First-principles data

Calculations on an O atom (bonded to 3 In; 3.58 Å from the defect) at interstitial H (charge -1; as H on metal; nearest metals In at 1.7 Å, In at 2.0 Å, In at 3.0 Å, In at 3.1 Å and In at 3.1 Å) in amorphous In<sub>2</sub>O<sub>3</sub> with r²SCAN (remark: not checked against measurements; a learned potential made the glass; usually not the lowest form at this charge; includes a lasting rearrangement of the glass; without the cell's charged background, about 0.2 eV higher per unit of positive charge; with the core hole its sign may differ) yield an initial-state O 1s binding-energy shift (relative to its element's mean in the defect-free film) of 0.12 eV and an initial-state O 1s binding-energy shift (relative to the same atom without the defect) of 0.14 eV. With HSE06, we obtain for delta-YH<sub>2</sub> (DFT-r2SCAN optimised crystal structure) a ballistic conductance per area (across the (001) plane) of 0.458 ×10¹⁵ S/m², a ballistic conductance per area (across the (110) plane) of 0.494 ×10¹⁵ S/m² and a ballistic conductance per area (across the (111) plane) of 0.524 ×10¹⁵ S/m². Calculations on a pair of neutral Ba and La atoms in vacuum (lowest state found, classical two-body scattering using the repulsive portion of V(R), COM collision energy) with scalar-relativistic ωB97M-V (remark: not checked against measurements) yield a momentum-transfer cross section (at 100 eV) of 6.76 Å², a momentum-transfer cross section (at 300 eV) of 4.10 Å², a momentum-transfer cross section (at 1000 eV) of 2.18 Å² and a momentum-transfer cross section (at 3000 eV) of 1.15 Å². With HSE06 on r2SCAN geometries, we obtain for an O atom (bonded to 1 Ga and 3 Zn; 2.75 Å from the defect) at an O vacancy holding one H (charge +1; as H on metal; the missing O was bonded to 1 In, 1 Ga and 1 Zn; nearest metals Ga at 1.8 Å, Zn at 2.0 Å, In at 2.5 Å, Zn at 3.3 Å and In at 3.8 Å) in amorphous In-Ga-Zn-O (In:Ga:Zn = 5:1:6) (remark: such values missed their lab check; a learned potential made the glass) a quadrupole coupling C_Q of ¹⁷O of -3.49 MHz. Calculations on bis(cyclopentadienyl)nickel adsorbed on bare (0001) face of ruthenium (1.01 nm² supercell, gas pressure 10 Pa) with transition-state theory on rev-vdW-DF2//r2SCAN+rVV10 (remark: this method missed its lab check on desorption; crowded by its periodic images; the adsorbed molecule has a nearly broken bond) yield a log10 of the equilibrium fractional coverage by the intact molecule, ignoring reactions (250 °C) of 0.0. Calculations on Nb<sub>5</sub>N<sub>6</sub> [P6<sub>3</sub>/mcm] (DFT-r2SCAN optimised crystal structure) with GGA-PBEsol yield a mean Fermi velocity of 2.89 ×10⁵ m/s. Calculations on the gas-phase fragmentation pathway [TeH]⁻ → [H]⁻ + Te with ωB97M-V//ωB97X-D3(BJ) (remark: not checked against measurements) yield a dissociation energy at 0 K of 3.94 eV. Calculations on the reaction [C4H4N]* + Mo(CO)6 → [C4H4N]Mo(CO)5* + CO at a full inhibitor layer of pyrrole (bound by pyrrole → C4H4N* + ½ H2; 4.6 per nm²) on bare (110) face of molybdenum (1.54 nm² supercell, gas pressure 10 Pa) with transition-state theory on optB88-vdW//r2SCAN+rVV10 (remark: not checked against measurements; with estimated vibrations) yield a Arrhenius activation energy of the reaction from the adsorbed state (250 °C) of 0.86 eV, a log10 of the rate constant of the reaction from the adsorbed state in s⁻¹ (250 °C) of 0.6, a log10 of the reverse rate constant in s⁻¹ (250 °C) of 8.1 and a log10 of the reaction probability per collision (250 °C) of -10.1. With HSE06, we obtain for a substitutional Cl atom in diamond (C) (charge -1, spin 1, about C2v symmetry, nucleus: C with 4 C at 1.53 to 1.56 Å, 2.56 Å from the atom with the most spin, mean of 4 alike) a principal ¹³C hyperfine value (smallest in size) of 7.85 MHz, a principal ¹³C hyperfine value (middle in size) of 8.11 MHz, a principal ¹³C hyperfine value (largest in size) of 10.0 MHz and a core-polarization part of the isotropic ¹³C hyperfine coupling of -0.36 MHz. With dielectric-dependent range-separated hybrid r2SCAN, we obtain for Cu substituting for Mo in free-standing monolayer 2H-MoTe<sub>2</sub> (remark: such values missed their lab check) a transition level above valence band (+2/+1) of -0.14 eV, a transition level below conduction band (+2/+1) of 2.05 eV, a transition level relative to the vacuum level (+2/+1) of -5.54 eV, a transition level above valence band (+1/0) of 0.56 eV, a transition level below conduction band (+1/0) of 1.34 eV and a transition level relative to the vacuum level (+1/0) of -4.84 eV. With PBEsol ΔSCF on r2SCAN+rVV10 geometries, we obtain for a surface O atom (bonded to Ga and In, and to In of the adsorbate; 0.8 Å below the adsorbate-free surface's top heavy atom) beside reacted (3-dimethylaminopropyl)dimethylindium (split into C6H15InN (on O) and CH3 (on In)) on bare, unpassivated amorphous InGaZnO<sub>4</sub> (at a coverage of 0.86/nm²) (remark: its lab check passed, but had no case like this; one small patch, and a learned potential made the glass; other products may be lower) a core-level O 1s binding energy (from the vacuum level of the adsorbate-free surface, calibrated to one measured line) of 536.11 eV and a core-level O 1s binding-energy shift (relative to the substrate's own line) of 0.03 eV. Calculations on HfCl4 adsorbed on a full inhibitor layer of dichlorodimethylsilane (bound by SiMe2Cl2 + H* → SiC2H6Cl* + HCl; 2.8 per nm²), less one molecule per cell, on amorphous SiO2 with 4.1 OH per nm² (1.45 nm² cell) with ωB97M-V//r2SCAN+rVV10 (remark: not checked against measurements; one patch of a glass that a learned potential made; the slab has a lower form) yield a molecular adsorption energy (negative if bound) of -1.01 eV. With rev-vdW-DF2//r2SCAN+rVV10, we obtain for the reaction PH3(g) → PH2* + H* (dissociative adsorption) at the two atoms of one dimer (bare Si and bare Si) on adsorbate-free Si(001)-2×1 with one Sn atom on the nearest crystallographically similar top site not bonded to the site (2.36 nm² supercell) (remark: r2SCAN+rVV10 missed its lab check on barriers) a transition-state energy (relative to the separated reactants) of -0.39 eV and a reverse barrier of 1.70 eV. Calculations on the reaction Ru(tmm)(CO)3 → Ru(tmm)(CO)2* + CO* (Ru(tmm)(CO)3 = tricarbonyl(trimethylenemethane)ruthenium) at a full inhibitor layer of trichloro(propyl)silane (bound by Si(nPr)Cl3 → SiC3H7Cl2* + Cl*; 1.7 per nm²) on bare TiN(100) (1.78 nm² cell, gas at 10 Pa) with transition-state theory on rev-vdW-DF2//r2SCAN+rVV10 (remark: not checked against measurements; from a constrained structure, not a true saddle; the product can fall back, so it assumes a further step that takes 1 s; with estimated vibrations) yield a log10 of the net rate per site in s⁻¹, ignoring competing reactions (150 °C) of -10.2, a log10 of the net rate per site in s⁻¹, ignoring competing reactions (250 °C) of -10.5 and a log10 of the net rate per site in s⁻¹, ignoring competing reactions (350 °C) of -11.0. Calculations on Ti(CH3NCH2)(N(CH3)2)3 adsorbed on Al-terminated γ-TiAl(110) with RPBE//rev-vdW-DF2 (remark: the same calculation in rev-vdW-DF2 missed its lab check) yield a formation energy (against Ti(s), CH4(g), NH3(g) and H2(g)) of 8.98 eV. Calculations on the gas-phase dissociative ionization e⁻ + NHMe → CH2=NH + H⁺ + 2 e⁻ (parent molecule: methylaminyl radical) with ωB97M-V//ωB97X-D3(BJ) (remark: not checked against measurements) yield a thermochemical threshold energy at 0 K of 14.78 eV. Calculations on Cu interstitial in a-Sc<sub>2</sub>O<sub>3</sub> (charge 0 e, most stable site in each amorphous cell, cell-averaged) with r²SCAN (remark: this method missed its lab check; a learned potential made the glass; charge or spin leaves the guest in some cells) yield a distance from Cu to its nearest atom of 1.96 Å. With optB88-vdW//rev-vdW-DF2, we obtain for CO-covered Sc/Si-terminated ScSi(010) (c < a < b setting) (supercell area of 1.16 nm²) (remark: not checked against measurements) a mean adsorption energy per adsorbate (negative if bound) (0.9 per nm²) of -1.69 eV, a mean adsorption energy per adsorbate (negative if bound) (3.4 per nm²) of -1.71 eV, a mean adsorption energy per adsorbate (negative if bound) (4.3 per nm²) of -1.55 eV, a mean adsorption energy per adsorbate (negative if bound) (5.2 per nm²) of -1.46 eV, a mean adsorption energy per adsorbate (negative if bound) (6.9 per nm²) of -1.33 eV and a mean adsorption energy per adsorbate (negative if bound) (8.6 per nm²) of -1.20 eV. Calculations on the gas-phase reaction ZnCl(NHEt) → ZnCl(NH2) + C2H4 with ωB97M-V//PBE0-D3(BJ) (remark: not checked against measurements) yield an activation enthalpy at 298 K (one step) of 275.2 kJ/mol, a Gibbs energy of activation at 298 K and 1 bar (one step) of 277 kJ/mol, a Gibbs energy of activation at 500 K and 1 bar (one step) of 278 kJ/mol and a Gibbs energy of activation at 700 K and 1 bar (one step) of 279 kJ/mol. With DD-PBE0 on HSE06 geometries, we obtain for a W atom occupying a Hf lattice site in monoclinic HfO<sub>2</sub> (charge +1, spin 1/2, about C1 symmetry, nucleus: O with 1 W at 2.05 Å and 3 Hf at 2.18 to 2.29 Å, 2.05 Å from the atom with the most spin) an isotropic ¹⁷O hyperfine coupling a of 0.69 MHz, an axial ¹⁷O hyperfine coupling b (A∥ = a + 2b) of -3.62 MHz, a quadrupole coupling eQVzz/h of ¹⁷O of -2.36 MHz and a net spin on the atom (in its Voronoi cell) of 0.025 electrons. Calculations on the gas-phase DEA channel Be(OH)<sub>2</sub> + e⁻ → Be(OH)⁻ + OH with ωB97M-V//ωB97X-D3(BJ) (remark: not checked against measurements) yield a thermochemical threshold energy at 0 K of 5.10 eV. Calculations on the gas-phase reaction Pd(CO)3 → Pd(CO)2 + CO with a collision-limit estimate on r2SCAN-D4//PBE0-D3(BJ) (remark: not checked against measurements) yield a log10 of an upper bound on the high-pressure rate constant in s⁻¹ (200 °C) of 7.2, a log10 of an upper bound on the high-pressure rate constant in s⁻¹ (300 °C) of 9.0 and a log10 of an upper bound on the high-pressure rate constant in s⁻¹ (400 °C) of 10.3. Calculations on the reaction AlCl2(OH2)(g) → AlCl(OH2)(g) + Cl(g) with ωB97M-V//ωB97X-D3(BJ) (remark: not checked against measurements) yield a bond dissociation energy at 0 K of 3.33 eV. Calculations on the reaction HCl* → Cl* + H* on Ni/Si-terminated NiSi(111) precovered with 2.6 Si per nm² (supercell area of 1.16 nm²) with optB88-vdW//rev-vdW-DF2 (remark: not checked against measurements) yield a reaction energy (each species adsorbed separately) of -1.35 eV. With harmonic transition-state theory on rev-vdW-DF2, we obtain for the reaction BH2F* → BH2* + F* on W(110) (remark: this method missed its lab check on barriers) a log10 of the forward rate constant in s⁻¹ (200 °C) of 7.5, a log10 of the forward rate constant in s⁻¹ (300 °C) of 8.4, a log10 of the forward rate constant in s⁻¹ (400 °C) of 9.1, a log10 of the backward rate constant in s⁻¹ (300 °C, per site at unit coverages) of 5.8 and a log10 of the reaction probability per collision from the gas (300 °C) of 0.0. With DD-PBE0 on HSE06 geometries, we obtain for the complex formed by an interstitial O atom and an interstitial F atom in diamond cubic Si (charge 0, spin 1/2, about Cs symmetry, nucleus: Si with 4 Si at 2.35 to 2.37 Å, 3.16 Å from the atom with the most spin, mean of 2 alike) (remark: this charge is never the stable one) a net spin on the atom (in its Voronoi cell) of 0.028 electrons. Calculations on anti-CdI2-type Ta<sub>2</sub>C with r2SCAN + Boltzmann transport with electron-phonon scattering (remark: this method missed its lab check) yield a phonon-limited resistivity at 295 K (along a) of 14.8 μΩ cm, a phonon-limited resistivity at 295 K (along c) of 11.7 μΩ cm, a phonon-limited resistivity at 295 K (from the conductivity's mean over directions) of 13.6 μΩ cm and an electron mean free path at 295 K, as ρλ over the phonon-limited resistivity of 16.1 nm. Calculations on As-doped 3C-SiC (F-43m, 4.5×10²⁰ cm⁻³, 0.926% of C sites substituted) (neutral dopants arranged periodically, fixed undoped r2SCAN cell, without spin-orbit interaction) with TASK on r2SCAN geometries (remark: not checked against measurements) yield a shift of the valence band edge on doping (aligned at the host's cores) of 0.008 eV, a spectral weight kept by the valence band edge of 97 %, a share of the valence band edge on As of 2.0 %, a shift of the conduction band edge on doping (aligned at the host's cores) of -0.052 eV, a spectral weight kept by the conduction band edge of 99 % and a share of the conduction band edge on As of 0.9 %. Calculations on a suspended (10-10)-oriented film, 0.84 nm in thickness, of MoP [P-6m2] (6-atomic-layer slab with inequivalent surfaces, ordered N overlayer adsorbed on the P-terminated top at a coverage of 9.7 atoms nm⁻², current in the [1-210] direction at 300 K) with r²SCAN (remark: not checked against measurements; the adsorbed layer is unstable against desorbing as molecules) yield a ballistic conductance per width of 5.23 G₀/nm, a ballistic conductance per cross-sectional area of 0.482 ×10¹⁵ S/m², a ratio to the bulk's ballistic conductance per area of 0.804, a ratio to the bulk's conductivity (at the same constant relaxation time) of 0.637 and a ratio to the clean film's ballistic conductance (along the same crystal direction) of 0.680. With GGA-PBEsol, we obtain for Be<sub>3</sub>Ta [R-3m] (DFT-r2SCAN optimised crystal structure) a ballistic conductance per area (across the (0001) plane) of 0.364 ×10¹⁵ S/m², a ballistic conductance per area (across the (10-10) plane) of 0.417 ×10¹⁵ S/m², a ballistic conductance per area (across the (11-20) plane) of 0.412 ×10¹⁵ S/m² and a ballistic conductance per area (across the (10-11) plane) of 0.416 ×10¹⁵ S/m². Calculations on SiH<sub>3</sub>SiH<sub>2</sub>SiH<sub>2</sub>/CoSi<sub>2</sub>(111) (Si termination, CH<sub>2</sub>CHCH<sub>2</sub> precoverage 6.3 nm⁻²) (supercell area of 1.12 nm²) with rev-vdW-DF2 (remark: the surface itself rearranges; the layer rearranges into a higher form than its reference, and a lower one may exist; an adsorbed state may be short-lived; the search may have missed a lower arrangement of the layer) yield a shortest bond from adsorbate Si to surface Si of 2.28 Å, a shortest bond from adsorbate Si to surface Co of 2.55 Å, a shortest bond from adsorbate H to surface Co of 1.61 Å, a longest Si-H bond length within the adsorbate of 1.66 Å and a longest Si-Si bond length within the adsorbate of 2.38 Å. With r2SCAN + Landauer transport, we obtain for θ-CuAl<sub>2</sub> symmetric tilt grain boundary (101)[010] with substitutional W on Al sites (segregant areal density 4.34 nm^-2) (remark: this method missed its lab check on pure metals' clean boundaries; a lower structure of the clean boundary exists; may not be converged) a specific resistance added to the clean boundary's of 1.09 fΩ m², a specific resistance of 1.76 fΩ m², a mean electron reflection probability of 63.3 % and a Landauer conductance per area of 0.3590 ×10¹⁵ S/m².